| formula | symmetry | case | theory | remark | E_f [eV] |
|---|---|---|---|---|---|
| double perovskite Sr₂InSbO₆ | - | neutral indium-on-antimony antisite defect, 40-atom cell, from the pure elements | DFT-r2SCAN | doubtful | 4.51 |
| Ge₂SnF₈ | - | neutral tin-on-germanium antisite defect in a sheet, 33-atom cell, from the pure elements | DFT-r2SCAN | - | -0.90 |
| AlPS₄ | No. 12 | neutral phosphorus self-interstitial, 48-atom cell, from the pure elements | r2SCAN+D3(BJ) | - | 2.49 |
| WCrB | No. 71 | neutral vacancy on the chromium sublattice, 30-atom cell, from the pure elements | DFT-r2SCAN | - | 2.43 |
| CdHg3Se3Te | R3m | neutral Se vacancy, 32-atom cell, from the pure elements | DFT-HSE06 | doubtful: it includes the strain energy of another functional's geometry | 1.67 |
| Al₃B₂As₅ | No. 119 | neutral vacancy on the boron sublattice, 50-atom cell, from the pure elements | DFT (LDA) | doubtful: it includes the strain energy of another functional's geometry | 1.25 |
| Hf7TiC8 | P4/mmm | neutral Hf vacancy (site 4 of 4), 32-atom cell, from the pure elements | r2SCAN+D3(BJ)-ATM | - | 9.75 |
| NaO | No. 64 | neutral fluorine interstitial defect, 32-atom cell, O-rich | MS-PBEl | doubtful: it includes the strain energy of another functional's geometry | -1.96 |
| TiMo₃Se₄Te₄ | No. 156 | neutral tellurium-on-selenium antisite defect (site 4 of 4), 36-atom cell, from the pure elements | DFT-PBEsol | doubtful: it includes the strain energy of another functional's geometry | 0.59 |
| Zr₄TiN₅ | No. 87 | neutral nitrogen self-interstitial, 30-atom cell, from the pure elements | DFT-HSE06 | doubtful: it includes the strain energy of another functional's geometry | 2.43 |
| RbFeO₆I | No. 149 | neutral argon interstitial defect, 27-atom cell, from the pure elements | DFT-PBEsol | - | 1.22 |
| Sc₈C₃O | No. 166 | neutral vacancy on the oxygen sublattice, 48-atom cell, from the pure elements | DFT-HSE06 | doubtful: it includes the strain energy of another functional's geometry | 6.63 |